We ran r2SCAN+rVV10 on monoclinic (P21/c) Hf0.5Zr0.5O2 with Y on 12.5% of the cation sites and compensating vacancies on 3.12% of the O sites (clamped to the polar phase's (111) plane at +2% biaxial strain, in its own lowest orientation, one quasi-random Hf14Zr14Y4O62 cell) (remark: not checked against measurements) and found that its calculated VBM–CBM gap (counting any defect levels) is 4.06 eV.

We ran HISS on a vacancy on the C sublattice (V(C)) in 3C-SiC in F-43m (M_tot = 1 μ_B at q = +1, M_tot = 0 μ_B at q = 0) (remark: a lower electronic state was found; such values missed their lab check) and found that its spectral width of the emission at T = 0 K (h⁺ capture, initial q = 0) is 0.46 eV.

When the complex formed by N incorporated on the O sublattice and Mg incorporated on the Zr sublattice (N(O)–Mg(Zr)) in monoclinic ZrO2 (charge 0, spin 1/2, on the O site with 3 Zr at a mean 2.09 Å, about C1 symmetry, nucleus: Mg with 6 O at 2.01 to 2.30 Å and 1 N at 2.39 Å, part of the defect, 2.39 Å from the atom with the most spin) is calculated with PBEsol on HSE06 geometries, the ²⁵Mg nuclear quadrupole coupling constant is 4.95 MHz and the Voronoi spin population of the atom is 0.015 electrons.

We ran PBEsol on HSE06 geometries on Sr on Hf's site next to interstitial H in HfO2 in Pca21 (charge 0, spin 1/2, about C1 symmetry, nucleus: O with 1 O at 2.06 Å, 2 Hf at 2.08 to 2.09 Å and 1 Sr at 2.32 Å, with the most spin) (remark: this charge is never the stable one; the electron may be partly the host's own) and found that its isotropic part of the ¹⁷O hyperfine tensor is -37.7 MHz, its uniaxial hyperfine constant b of the oxygen-17 nucleus (A∥ = a + 2b) is -79.1 MHz, its nuclear quadrupole coupling constant of ¹⁷O is -7.54 MHz and its Voronoi spin population of the atom is 0.500 electrons.